First-principles data

| formula | space group | system | method | remark | result |
|---|---|---|---|---|---|
| FeB-type YNi | Pnma | - | DFT (r2SCAN) | - | crystal density 6.10 g/cm^3; atomization energy per atom 4.76 eV/atom; DOS at EF 0.702 per eV per atom |
| cubic Sc4Co7Ge6 | Im-3m | - | DFT (r2SCAN) | - | net magnetization 0.00 μB per atom |
| tetragonal Mo2Si | I4/mcm | C(i) defect | DFT (r2SCAN) | - | binding energy of a single interstitial C atom -2.05 eV; ΔV on adding one C atom 8.2 Å³; change in the cell's net magnetic moment due to a single carbon interstitial 0.00 Bohr magnetons |
| cubic silver tetracyanoborate | P-43m | - | DFT (r2SCAN) | - | mean atomic volume 18.9 Å³ per atom |
| orthorhombic barium selenate(210) surface | Pnma | atoms: as cut | G0W0 from r²SCAN, with the vacuum from r²SCAN | - | ionization energy (G0W0) 9.35 eV; EA (G0W0) 1.85 eV |
| Cd2In2O5 | Ima2 | - | DFT (r2SCAN) | - | crystal density 7.19 g/cm^3; ΔE vs. competing phases 119 meV/atom; atomization energy per atom 3.83 eV/atom |
| orthorhombic calcium tellurite | Pca2_1 | - | G0W0 from r²SCAN (with r²SCAN's spin-orbit coupling added) | - | computed min. direct gap (G0W0, incl. SOC) 5.78 eV; computed direct QP gap minus fundamental QP gap (G_0W_0, SOC included) 0.00 eV |
| monoclinic Ba3Ag2S4 | C2/m | - | an optimally tuned hybrid with spin-orbit coupling | - | computed E_gap 3.21 eV |
| orthorhombic PZT 20/80 | Cmm2 | - | r²SCAN+U | - | net magnetization 0.00 μB per atom |
| ThAsTe | P4/nmm | - | DFT (r2SCAN) | - | shear modulus G 37 GPa; modulus of elasticity in tension 95 GPa |
| Gd2Co7 | R-3m | - | r²SCAN, for its lowest face | - | surface energy 1.46 J/m2; work function 2.74 eV |
| HgCd2Te2Se | Cm | - | r²SCAN+rVV10 | - | net magnetization 0.00 μB per atom |
| triclinic Ba(C3H2O3N3)2·2H2O | P-1 | - | r²SCAN+rVV10 | - | net magnetization 0.00 μB per atom |
| CaCu5-type lanthanum pentanickel(30-31) surface | - | - | DFT (r2SCAN) | - | surface formation energy 1.86 J/m2 |
| CaMn23F48 | P1 | - | r²SCAN+U | - | shear modulus G 25 GPa; modulus of elasticity in tension 67 GPa |
| Ba2Ti6O13 | C2/m | - | DFT (r2SCAN) | - | net magnetization 0.00 μB per atom |
| tetragonal CaFeSi | P4/nmm | - | DFT (r2SCAN) | - | mean atomic volume 19.2 Å³ per atom |
| VS3 | P21/m | u: 7.5, double counting: following, kelvin: 600 | r²SCAN+DMFT at 600 K with U = 7.5 eV | - | magnetic-ion contribution to the states at the poorer edge of the DMFT gap (0 if there is no gap or a wide band sets it) 0.00 % |
| monoclinic ordered Ba0.5Sr0.5O2(001) surface | C2/m | - | DFT (r2SCAN) | - | surface formation energy 0.50 J/m2 |
| tetragonal W2CuAl5 | P4/mmm | - | DFT (r2SCAN) | - | transport spin polarization (negative if minority spins dominate) 0.00 %; minimum plasma frequency over all directions 1.80 eV; maximum plasma frequency over all directions 2.50 eV; product of bulk resistivity and electron mean free path 60.2 10⁻¹⁶ Ω m²; minimum ρλ over the transport axes 39.8 10⁻¹⁶ Ω m²; ρ0λ along the worst transport axis 81.0 10⁻¹⁶ Ω m² |
| monoclinic La12Y11GaO24(O2)12(010) surface | Cm | - | DFT (r2SCAN) | perhaps lowered by a distortion | surface formation energy 1.07 J/m2 |
| tetragonal Nb5S2 | I4/mmm | - | r²SCAN+rVV10 | - | mean atomic volume 17.1 Å³ per atom |
| tetragonal Ni5GeSe2 | I4/mmm | - | DFT (r2SCAN) | - | bulk modulus B0 43 GPa |
| TaGe | P213 | - | DFT (LDA) | - | mean atomic volume 16.1 Å³ per atom |
| monoclinic Cu2ZnSnTe3Se | Cm | - | hybrid DFT (HSE06) | - | computed direct band gap 0.51 eV; bandgap calculated with spin–orbit coupling (SOC) 0.24 eV |
| orthorhombic Y4Pt3Zn | Pmm2 | - | DFT (r2SCAN) | - | computed E_gap 0.00 eV |
| Cu2VO3(AsO4) | Cc | (010) surface | r²SCAN+U+rVV10 | perhaps lowered by a distortion | surface formation energy 0.74 J/m2 |
| thortveitite-type magnesium diarsenate | - | - | r²SCAN+U | - | formation energy -2.14 eV/atom |
| rhombohedral Rb6PdSn2(0001) surface | R-3m | - | DFT (r2SCAN) | - | surface formation energy 0.15 J/m2 |
| trigonal Mn2Co3Ge | P-3m1 | - | DFT (r2SCAN) | - | highest magnetic moment on any atom 3.18 Bohr magnetons; magnetization 1.53 T; magnitude of the spin polarisation of the Fermi-level density of states 89 %; ferromagnetic stabilization energy relative to the lowest competing magnetic order 55 meV per magnetic atom |
| hexagonal Al4SnC4 | P6_3mc | - | DFT (r2SCAN) | - | net magnetization 0.00 μB per atom |
| Co5Ru11 | P4/mmm | (101) surface | DFT (r2SCAN) | - | surface formation energy 2.32 J/m2 |